Calculated properties

r2SCAN+rVV10 run on Tl3InBr4 [I4/mmm] finished: valence-band hole effective mass within the ab plane = 0.32 m₀, m*_h,∥c = 0.51 m₀
r²SCAN run on ScFeKS3 [P21/m] finished: m_h* at 3° from [101] = 1.7 m₀, hole mass along the b-axis = 7.3 m₀, m_h* at 7° from [10−1] = 41 m₀
r²SCAN run on AgBa4F10 [R-3m] finished: valence-band hole effective mass within the ab plane = 1.6 m₀
r2SCAN+rVV10 run on C3BiH9 [P-1] finished: m_h* (23° from b) = 1.7 m₀, m_h* at 26° from [111] = 2.2 m₀, m_h* at 10° from [11−1] = 5.8 m₀
r2SCAN+U run on FeYO4 [I41/amd] finished: valence-band hole effective mass within the ab plane = 1.8 m₀, m*_h,∥c = 0.58 m₀
r²SCAN run on Zr3N4 [Pnma] finished: m_h* along a = 0.60 m₀, hole mass along the b-axis = 0.75 m₀, m*_h,∥c = 2.0 m₀
r²SCAN run on Zr3O3N2 [Cm] finished: hole mass along the b-axis = 0.65 m₀, m_h* at 17° from [10−1] = 2.1 m₀
r2SCAN+rVV10 run on Ba2ZrSe2S2 [I4/mmm] finished: valence-band hole effective mass within the ab plane = 1.5 m₀, m*_h,∥c = 0.49 m₀
r²SCAN run on AlRb2F5 [P4/mmm] finished: valence-band hole effective mass within the ab plane = 24 m₀, m*_h,∥c = 29 m₀
r²SCAN run on CuSeO4 [C2221] finished: hole mass along the b-axis = 2.8 m₀, m*_h,∥c = 3.6 m₀, m_h* along a = 15 m₀
r2SCAN+rVV10 run on TaAlS4 [P2/m] finished: effective mass of holes at 2° to the a-axis = 0.22 m₀, hole mass along the b-axis = 1.4 m₀, hole mass 2° off the ab-plane normal = 1.5 m₀
r2SCAN+rVV10 run on PuPaCl5 [P21/m] finished: hole mass along the b-axis = 2.9 m₀, hole effective mass along [101] = 14 m₀
r²SCAN run on Sc2S3 [R-3] finished: valence-band hole effective mass within the ab plane = 0.50 m₀, m*_h,∥c = 2.4 m₀
r2SCAN+U+rVV10 run on MnCo5MgO12 [P1] finished: m_h* (16° from b) = 2.1 m₀, effective mass of holes at 14° to the a-axis = 2.7 m₀
r²SCAN run on Mo3Y2O12 [P-421m] finished: valence-band hole effective mass within the ab plane = 31 m₀
r²SCAN run on CdHF13As2 [P21/c] finished: m_h* at 10° from [10−1] = 32 m₀
r2SCAN+rVV10 run on C17H17N3O4 [P1] finished: m_h* at 11° from [1−1−1] = 1.6 m₀, m_h* at 9° from [101] = 3.2 m₀, hole mass 20° off the (010) normal = 3.7 m₀
r²SCAN run on ZnCuBaF7 [P21/c] finished: hole mass 9° off the ab-plane normal = 13 m₀, effective mass of holes at 9° to the a-axis = 42 m₀
r2SCAN+rVV10 run on Sb3AsS6 [Pmc21] finished: m_h* along a = 1.3 m₀, m*_h,∥c = 1.8 m₀, hole mass along the b-axis = 2.0 m₀
r²SCAN run on Tc2Sr3O7 [I4/mmm] finished: valence-band hole effective mass within the ab plane = 1.1 m₀
r2SCAN+rVV10 run on La2NI2F [Ibam] finished: m*_h,∥c = 1.0 m₀, hole mass along the b-axis = 1.6 m₀, m_h* along a = 3.2 m₀
r2SCAN+rVV10 run on C12H12N2OS [P21] finished: effective mass of holes at 2° to the a-axis = 21 m₀
r2SCAN+rVV10 run on ZrTeS2 [P21/m] finished: hole mass along the b-axis = 0.17 m₀, effective hole mass along a direction tilted 2° from the c axis = 1.4 m₀, m_h* (2° from a*) = 4.8 m₀
r²SCAN run on PtOsTi2Sb2 [I-42d] finished: valence-band hole effective mass within the ab plane = 1.0 m₀, m*_h,∥c = 1.1 m₀
r²SCAN run on NaScH2P2O8 [Cc] finished: m_h* along a = 5.0 m₀, hole mass along the b-axis = 36 m₀
r2SCAN+U run on TlAg2CeBr6 [R3] finished: valence-band hole effective mass within the ab plane = 13 m₀, m*_h,∥c = 7.8 m₀
r2SCAN+rVV10 run on BeTe [R-3m] finished: valence-band hole effective mass within the ab plane = 0.44 m₀, m*_h,∥c = 4.9 m₀
r2SCAN+rVV10 run on SnHgNa2Se4 [I-4] finished: valence-band hole effective mass within the ab plane = 1.3 m₀, m*_h,∥c = 0.46 m₀
r2SCAN+rVV10 run on PbO [Cmcm] finished: m_h* along a = 0.56 m₀, m*_h,∥c = 0.62 m₀, hole mass along the b-axis = 2.8 m₀
r2SCAN+rVV10 run on Na2LiAcBr6 [R3] finished: valence-band hole effective mass within the ab plane = 8.5 m₀, m*_h,∥c = 4.2 m₀
r2SCAN+U run on CrY2SbO7 [Imma] finished: m_h* along a = 1.4 m₀, m*_h,∥c = 2.0 m₀, hole mass along the b-axis = 3.4 m₀
r2SCAN+rVV10 run on Sn3MgBr2Cl6 [C2/m] finished: effective hole mass along a direction tilted 17° from the c axis = 0.96 m₀, hole mass along the b-axis = 1.5 m₀, m_h* (17° from a*) = 1.6 m₀